Computed values

At the r2SCAN + SOC level, p-type conduction in Na3Ir(NO2)6 [R-3m, rhombohedral] shows a S at carrier concentration 1e+18 cm⁻³ and T = 600 K of 781 μV/K, a S at carrier concentration 1e+19 cm⁻³ and T = 600 K of 582 μV/K, a S at carrier concentration 1e+20 cm⁻³ and T = 600 K of 384 μV/K and a S at carrier concentration 1e+21 cm⁻³ and T = 600 K of 185 μV/K.